First-principles data

Calculations on the reaction CH3C(C)CHC(C)CH3* + O* → CH3C(C)CHC(C)CH2* + OH* on Ru(0001) with optB88-vdW//rev-vdW-DF2 (remark: the same calculation in rev-vdW-DF2 missed its lab check; the barrier may be too low, as DFT didn't follow the whole path) yield an activation barrier from the separately adsorbed reactants of 1.62 eV.